DFT results

At the r²SCAN level, bismuth at the coincidence-lattice interface of copper (111) with the tantalum-terminated (0001) face of WC-type TaN (most stable site, one solute atom per 0.66 nm², matched at 4:3 surface cells, rotated by 30°, TaN strained by -0.6% and -0.6%) (remark: an idealized interface, with no sites tried inside the TaN) shows a shortest Bi-Cu distance from the solute of 2.50 Å, a shortest Bi-Ta distance from the solute of 2.72 Å, a Bader charge of the Bi solute of -0.07 e and a Voronoi volume of the Bi solute of 14.6 Å³.
At the r²SCAN+rVV10//rev-vdW-DF2 level, SiCl3OCH3 adspecies on the Si termination of NbSi2(10-12) (remark: the same calculation in rev-vdW-DF2 missed its lab check on binding energies) shows a harmonic free energy of adsorption at 10 Pa (200 °C) of 0.79 eV, a harmonic free energy of adsorption at 10 Pa (300 °C) of 1.04 eV and a harmonic free energy of adsorption at 10 Pa (400 °C) of 1.29 eV.
According to HSE06//r²SCAN+rVV10, the removal of one surface atom as CCl4(g) on fully Si–OH terminated 4H-SiC(0001) (one OH per top Si) after Cl replaces 6.1 × 10¹⁴ OH per cm² (0.98 nm² cell) (remark: not checked against measurements; an upper bound; on the hexagonally stacked one of this polytype's two terraces; the starting surface has a lower form) has a removal energy (at the easiest site found, with any ligands taken from the surface) of 13.03 eV.
At the a mean-field microkinetic model on optB88-vdW//rev-vdW-DF2 (worse than guessing on published processes) level, thermal ALD of Ni2Si on Ni-terminated δ-Ni2Si(100) (axes b < a < c) from Ni(iPr-dad)2, then Si2Cl6, then H2 (doses: 10 Pa for 2 s then 100 Pa for 10 s then 100 Pa for 10 s, with 5 s purges, iPr-dad: 1,4-diisopropyl-1,4-diazabutadiene) (remark: this model missed its lab check; growth from the precursor alone may be false; the model has no sink for the precursor's carbon, so any that stays limits growth; some by-products' volatility is assumed; unlimited, CVD-like growth from an endless supply of gas, off the film's composition, with solid C favoured) shows a net Ni growth per cycle (300 °C) of 42 atoms/nm², a net Si growth per cycle (300 °C) of 2.2 atoms/nm², a net Ni growth per cycle (400 °C) of 250 atoms/nm² and a net Si growth per cycle (400 °C) of 2.4 atoms/nm².